Calculated properties

InGa5As6 (Cm, monoclinic), (010) slab, 12.2 Å thick film / DFT (LDA) / E_vac − E_CBM 4.15 eV
B2NP (R3m, rhombohedral), (11-20) slab, 7.2 Å thick film / DFT-PBEsol / E_vac − E_CBM 4.92 eV
ordered Sc0.5In0.5N (P3m1, trigonal), (11-20) slab, 7.1 Å thick film / HSEsol / E_vac − E_CBM 3.00 eV
CdH2O2 (P-3m1), sheet, 2 layers / optB88-vdW / E_vac − E_CBM 2.53 eV
beta-cristobalite SiO2 (I-42d, tetragonal), (110) slab, 10.6 Å thick film / DFT (LDA) / E_vac − E_CBM 4.66 eV; vs experimental value: SiO2 (amorphous): electron affinity 0.9 eV (298 K)
ordered GaP0.5As0.5 (R3m, rhombohedral), (11-20) slab, 5.8 Å thick film / DFT-r2SCAN / E_vac − E_CBM 4.94 eV
InBNP (P3m1, trigonal), (11-20) slab, 6.8 Å thick film / HSE03 / E_vac − E_CBM 4.10 eV
Pb3SSeTe (P3m1), (11-20) surface, 8.7 Å film / DFT-PBEsol / E_vac − E_CBM 3.70 eV
RuSe2 (Pa-3), (001) surface, 11.9 Å film / DFT (LDA) / E_vac − E_CBM 4.79 eV
wurtzite CdTe, (10-10) slab, 8.1 Å thick film / HSE06@PBE / E_vac − E_CBM 3.76 eV; vs experimental value: CdTe (zinc blende, F-43m): electron affinity 4.3 eV
Sn2S3Se (C2/m), sheet, 1 layer / HSE06@PBE (remark: doubtful) / E_vac − E_CBM 5.09 eV
In6Se5S (Cm, monoclinic), sheet, 2L / PBE0@PBE (remark: doubtful) / E_vac − E_CBM 4.16 eV